According to r2SCAN, a Ga atom (bonded to 4 O; 3.25 Å from the defect) at an O vacancy (charge +2; the missing O was bonded to 3 Ga and 1 Zn; nearest metals Ga at 2.1 Å, Ga at 2.3 Å, Ga at 2.8 Å, Zn at 2.9 Å and Ga at 3.1 Å) in amorphous Ga-Zn oxide (Ga:Zn = 5:1) (remark: such values missed their lab check; a learned potential made the glass; includes a lasting rearrangement of the glass; the sign means little, as η is near 1) has a C_Q (e²qQ/h) of ⁷¹Ga of -22.2 MHz and an EFG tensor asymmetry of 0.93.
According to PBEsol, Ag boundary self-diffusion along the Σ5 (210)[001] symmetrical tilt GB in fcc Ag (remark: the same calculation in r2SCAN missed its lab check; may depend on the cell's width) has an Ea along [1-20], with any defect formation energy included of 0.66 eV and a minimum activation energy over directions, referenced to bulk diffusion of -1.08 eV.
At the HSE06 ΔSCF on r2SCAN+rVV10 geometries level, a C atom (in C5H9N2, which has no bond to the surface; bonded to 3 H and N; one of 2 alike) of reacted 1,3-dimethylimidazol-2-ylidene (turned into C5H9N2 (with H from the slab, with no bond to the surface)) on Si0.5Ge0.5(100)-(2×1) with the dangling bond of every dimer atom saturated by one H (adsorbate coverage of 0.82 per nm²) (remark: not checked against measurements; one random arrangement of the alloy; other products may be lower) shows a core-level C 1s binding-energy shift (relative to C bonded to 3 H and N in gaseous IMe) of -0.72 eV.
According to LAK with a full core hole on r2SCAN geometries, an O atom (neighbours In at 2.11 Å (which has 5 O), In at 2.12 Å (6 O), In at 2.21 Å (5 O), In at 2.32 Å (6 O)) in amorphous multicomponent oxide with In, Ga and Zn cations in a mole ratio of 2:1:1 (quenched, defect-free, sample ID 4, 1 eV broadening applied, energy calibrant: measured ZnO peak) (remark: such values missed their lab check; a learned potential made the glass) has an O K-edge XANES onset energy at σ = 0.25 Mb of 531.51 eV, an O K-edge XAS intensity-weighted average energy (IWAE, 528–548 eV) of 538.14 eV, an O K-edge XAS peak position (1st of 2 peaks) of 533.0 eV and an E_peak (O K-edge XAS, 2nd of 2 peaks) of 540.2 eV.
According to B2GP-PLYP-D3(BJ)//ωB97X-D3(BJ), the gas-phase dissociative ionization e⁻ + SnMe2F → SnMe2⁺ + F + 2 e⁻ (remark: not checked against measurements) has a 0 K thermochemical limit for the reaction of 11.64 eV.
At the r2SCAN level, an O atom (bonded to 1 In and 2 Ga at 1.83 to 2.12 Å) in In-Ga-O in the amorphous phase (In:Ga at. ratio 1:5) (pristine, quenched model 2) (remark: such values missed their lab check; a learned potential made the glass) shows a NQCC C_Q for ¹⁷O of 6.35 MHz and an EFG tensor asymmetry of 0.65.
At the r2SCAN+rVV10//rev-vdW-DF2 level, the loss of SiH3 from cyclo[C(CH2CH3)(SiH3)CHCHCHCH](a) to give EtCp(a) + SiH3(a) on NiSi (Ni/Si-terminated (111) surface) (remark: not checked against measurements) shows a reaction energy E_rxn, non-interacting separate adsorbates of -1.27 eV.
According to PBEsol (partly with r2SCAN force constants) + T-matrix and Boltzmann transport, Li_{Be} in bromellite (BeO) (defects of charge -1 at 1×10²⁰ cm⁻³, no scattering by free electrons or holes, mean over crystal directions) (remark: the same calculation in r2SCAN missed its lab check on dopants that give free carriers; the defect's scattering is probably a little low) has a lattice thermal conductivity κL at room temperature including only the force-constant perturbation of the defect of 236 W/mK.
At the ωB97M-V//r2SCAN+rVV10 level, the etch step *AsH2 + *AsH → *As + AsH3(g) (AsH3 forming from AsH2 and a neighbouring AsH; once the site has reacted with 3 HF) on clean (110) surface of In0.5Ga0.5As (periodic surface cell, 1.46 nm² in area) (remark: not checked against measurements; other bonds change too; the alloy is an ordered stand-in; the initial surface may have a lower form) shows a reaction energy to separated products at the most favorable site found of 1.28 eV.
At the r2SCAN+rVV10 level, wurtzite AlN with In on 33.3% of the cation sites ((0001) film at +2% biaxial strain, one quasi-random Al32In16N48 cell) (remark: not checked against measurements) shows a static dielectric constant perpendicular to c at fixed strain of 9.55 and a static dielectric tensor component ε33 at fixed strain of 10.92.
According to RPBE//r2SCAN+rVV10, the reaction O-Hf(NMe2)3* + O3 → O-Hf(NMe2)2(NMeCH2-OOOH)* (oxidant's insertion; following O-H* + Hf(NMe2)4 → O-Hf(NMe2)3* + HNMe2; the grafted Hf is bonded to two O of the surface) on hydroxylated m-HfO2(-111) (2.3 terminal OH nm⁻², 2.3 bridging OH nm⁻²) (slab model with a 1.31 nm² lateral cell) (remark: not checked against measurements; an electron probably moves on adsorption; its electronic state is in doubt; the surface has already gained unpaired spins) has an E_ads before reaction (negative = bound) of -0.61 eV.
At the r2SCAN level, the (100) facet of TaN (Fm-3m, #225) (15.4 Å thick slab, relaxed (1×1) surface cell, cleaved between planes 2.20 Å apart, both surfaces terminated by Ta and N, topmost N atom) (remark: in r2SCAN the structure is unstable, or nearly so, even before it's strained; may depend on the slab's thickness; r2SCAN probably overstates the clean faces' magnetism) shows an atomic displacement along the outward surface normal from the bulk-truncated position of 0.19 angstrom, a magnitude of the lateral shift from the unrelaxed bulk position of 0.23 angstrom, a partial charge from Bader analysis of -1.72 e and a closest N-Ta contact of 2.216 angstrom.